DFT results

1. TaIr2Cu in I4/mmm, (100) surface, 7.9 Å film: r²SCAN E_surf 3.01 J m⁻²
2. Nb5W3 in P4/mmm, neutral Nb vacancy (site 1 of 3), 32-atom cell: r²SCAN+SOC density of states within about 0.4 eV of the Fermi energy 0.954 states/eV per atom
3. Mn3Fe6PdNi2 in P4mm, Co substituting for Ni (next to 8 Fe and 4 Mn), 1 in 8: r²SCAN unit-cell parameter a 3.687 Å, c-axis length 11.22 Å, average distance from the impurity site to the 12 nearest atoms 2.626 Å, change in average atomic volume 0.234 %
4. Sn3InSe4 in P4/mmm, neutral selenium vacancy defect (next to 6 Sn), relative to the pure elements, supercell of 32 atoms: optPBE-vdW (remark: doubtful: it includes the strain energy of another functional's geometry) defect formation enthalpy ΔHf 1.82 eV
5. Ba4Si2Te7S in Pm: GGA-PBEsol average volume per atom 36.0 A^3/atom
6. Ba2InTe4 in P21/m, (001) surface, 9.3 Å film: GGA-PBEsol (remark: doubtful) work function Φ 3.01 eV
7. W3Se5S in Cm: HSE06+D3(BJ) (remark: doubtful: it includes the strain energy of another functional's geometry) formation energy referenced to the R3m phases of WS2 and WSe2 1.522 meV atom⁻¹
8. Zn2NiIr2FeTa2 in P-4m2, neutral zinc on the tantalum site, 32-atom supercell: PBEsol+DMFT maximum long-time d-shell magnetic moment in the paramagnetic phase 0.903 Bohr magnetons, highest instantaneous on-site magnetic moment of the d electrons 1.919 Bohr magnetons
9. dhcp Al in P63/mmc, neutral vacancy (site 1 of 2), 36-atom supercell: r²SCAN+D3(BJ) density of states within about 0.4 eV of the Fermi energy 0.355 states/eV per atom
10. Mo8WNb2 in C2/m, (001) surface, film 20.4 angstroms in thickness: GGA-PBEsol work function Φ 3.82 eV
11. CuRh3Ti2 in P-3m1, neutral titanium on the copper site, relative to the pure elements, supercell of 36 atoms: MACE-MPA-0 (machine-learned potential) defect formation enthalpy ΔHf -1.05 eV
12. Zn2TlRbSb2 in P-3m1, (11-20) surface, film 9.0 angstroms in thickness: r²SCAN nearest-neighbor distance averaged over all atoms 2.833 Å, z_max − z_min of the slab's atomic positions 7.592 Å, minimum atomic pair distance r_min 2.486 Å
13. CuLuO3 in Pnma, (100) surface, film 6.1 angstroms in thickness: HSE VBM depth below vacuum 7.05 eV
14. InNiPdY in F-43m, (110) surface, film 7.0 angstroms in thickness: r²SCAN+rVV10 density of states within about 0.2 eV of the Fermi energy 0.631 states/eV per atom
15. Mo4W2C5Si in P3m1: r²SCAN density of states within about 0.4 eV of the Fermi energy 0.321 states/eV per atom
16. ZrV3Mo2N6 in P3m1, Cr substituting for Mo (site 1 of 2), 25% Cr: mBEEF density of states within about 0.4 eV of the Fermi energy 0.542 states/eV per atom